Calculated properties

We ran HSE06-D3(BJ)//r2SCAN+rVV10 on a neutral As atom on Si's site in clean Si(001)-(2×1) (surface cell area 2.36 nm²) (remark: r2SCAN+rVV10 missed its lab check; its electronic state is in doubt) and found that its energy change on moving the atom from the ninth layer to the top layer is -1.31 eV, its E(layer 2) − E(layer 9) is -0.36 eV, its E(layer 3, between dimer rows) − E(layer 9) is -0.08 eV, its layer-9-to-layer-3 segregation energy, beneath-dimer-row position, negative values favour segregation is -0.34 eV, its energy of the atom in the fourth layer between the dimer rows relative to the ninth layer is -0.13 eV and its ΔE_seg (L9 → L4, sub-dimer-row site), <0 favourable is -0.44 eV. When the reaction O-H* + SiMe3(OMe) + MeNH2 → O-SiMe3* + MeOH + MeNH2 (first ligand exchange) on SiO2(101) surface (α-cristobalite) bearing 4.9 OH/nm² as single silanols (surface cell area 1.63 nm²) is calculated with ωB97M-V//r2SCAN+rVV10 (remark: not checked against measurements), the co-adsorption energy of the two molecules in the initial state, with negative values meaning binding is -1.61 eV, the E(separated products) − E(separated reactants) is -0.26 eV, the reaction energy at the most stable site found, from separated reactants to separated products is -0.49 eV, the energy of reaction from isolated reactants to adsorbed products, before any product desorbs is -1.51 eV and the combined desorption energy of both gas-phase products is 1.25 eV. We ran r2SCAN+rVV10 on a vacancy of Se beside a vacancy of Se across the layer in free-standing monolayer SnSe (puckered) (remark: depends on the cell's size; not checked against measurements) and found that its neutral defect formation energy relative to bulk Se is 3.80 eV, its formation energy at q = 0 under tin-rich conditions is 2.50 eV and its formation energy at q = 0 under selenium-rich conditions is 3.80 eV. We ran DFT-r2SCAN on an O atom (bonded to 1 In and 2 Zn; 3.87 Å from the defect) at interstitial H (charge +1; as a hydroxyl; nearest metals Zn at 2.2 Å, Zn at 2.3 Å, Zn at 2.4 Å, In at 2.8 Å and In at 2.9 Å) in amorphous indium gallium zinc oxide with an atomic ratio of In:Ga:Zn = 5:1:6 (remark: such values missed their lab check; a learned potential made the glass) and found that its electric quadrupole coupling constant C_Q of the O-17 nucleus is -2.27 MHz and its electric-field-gradient (EFG) asymmetry η is 0.58. We ran PBE0-D3(BJ)//ωB97X-D3(BJ) on the gas-phase ion-pair formation e⁻ + PH2(NHMe) → PH2⁻ + NHMe⁺ (rearranged) + e⁻ (remark: not checked against measurements) and found that its minimum energy thermochemically required for the reaction at 0 K is 7.89 eV. When TiCl4 on GaAs(110) with OH on all top Ga sites and H on all top As sites, one per site (coverage 0.74 per nm², reacted: split into TiOCl3 (with O from the surface, unbound) and Cl (on Ga), 1 Ti-Cl bond opened) is calculated with r2SCAN+rVV10 (remark: not checked against measurements; the surface is metastable, as it has a lower form; other products may be lower), the ΔE_ads, reactive, from the gas phase (exothermic < 0) is -1.81 eV. When the homogeneous gas reaction in which Ru(C6H6) oxidatively adds CH3CH2I to afford Ru(C2H5)(C6H6)I is calculated with ωB97M-V//ωB97X-D3(BJ) (ωB97X-V for some structures) (remark: this method missed its lab check on transition metals' reaction enthalpies), the ΔH_rxn at 298 K is -287.0 kJ/mol, the Gibbs free energy of reaction at 100 °C and 1 bar is -217.7 kJ/mol, the Gibbs free energy of reaction at 200 °C and 1 bar is -198.6 kJ/mol, the Gibbs free energy of reaction at 300 °C and 1 bar is -179.6 kJ/mol and the Gibbs free energy of reaction at 400 °C and 1 bar is -160.8 kJ/mol. We ran a mean-field microkinetic model on RPBE//rev-vdW-DF2 (worse than guessing on published processes) on thermal-mode ALD Mo on Mo(110) (precursor: MoOCl3, co-reactant: H2) (doses: 10 Pa for 2 s then 100 Pa for 10 s, with 5 s purges) (remark: this model missed its lab check; saturation is unsure, as dense layers rebuild the surface; etching; that may be false, as this functional puts deposition too far uphill; etching may be this functional's error) and found that its net per-cycle Mo growth at 400 °C is -1.4 atoms/nm². We ran r2SCAN+rVV10 on wurtzite GaN co-doped with Mg (16.7% of cation sites) and Hf (16.7% of cation sites) (fully relaxed Ga32Mg8Hf8N48 supercell, one special quasi-random structure) (remark: not checked against measurements) and found that its kt² is 9.1 %. We ran DFT-r2SCAN on missing O atom near the interface of amorphous HfO2 with amorphous SiO2 (5.5 Å deep in amorphous HfO2 measured from interface 1, site bonded to 3 Hf atoms, Fermi level at its own VBM, O2 molecules as reservoir) (remark: one site in one model; a lower structure may be missing; not checked against measurements) and found that its ΔEf, charge state +2 is 0.07 eV. When the band of the bend of OH bonded to three In (the lower in wavenumber of 2 such; one mode per cell) at the reacting site before the step O-H* + MoO2Cl2 → O-MoO2Cl* + HCl on hydroxylated (111) facet of bixbyite-structured In2O3 with 3.4 bridged OH groups/nm² (1.8 nm² supercell) is calculated with r2SCAN+rVV10 (remark: not checked against measurements), the per-cell infrared absorption intensity for light polarized normal to the surface is 1.0 km/mol. We ran r2SCAN+rVV10 + transition-state theory with a kT/h prefactor on a dangling bond on a Si atom back-bonded to three Si, near the interface between SiO2 and Si-strained Si0.75Ge0.25(001) (0.8 Å into the Si0.75Ge0.25 from interface 2, total charge 0, reaction: Si-F + H2O → Si-OH + HF) (remark: one path at one site in one model; may include a change elsewhere in the stack; not checked against measurements) and found that its log₁₀ of the forward reaction rate (s⁻¹) including zero-point energy at 125 °C is 4.3, its log₁₀ of the forward reaction rate (s⁻¹) including zero-point energy at 400 °C is 8.0, its log10 of the ZPE-corrected reverse rate constant in s⁻¹ at 125 °C is 7.9 and its log10 of the ZPE-corrected reverse rate constant in s⁻¹ at 400 °C is 10.2.